DFT results

gas-phase reaction Ru(acac)2(CO) + cyclo[NHSiH2NHSiH2] → RuH(cyclo[NSiH2NHSiH2])(acac)2(CO), second reactant: a molecular model of a silazane ring of two Si; surface modeled: silicon nitride; acac: acetylacetonate | ωB97X-D3(BJ) (remark: the product's new H bridges the metal and a ligand's carbon; a species has a lower, rearranged form; the path may end in a higher isomer of the product) | Hirshfeld charge on the Ru in the product: 0.57 e